DFT results

According to DFT-PBEsol, monoclinic Ge4Ti3Zr2 (space group P2_1/c, No. 14) has an incompressibility of 145 GPa.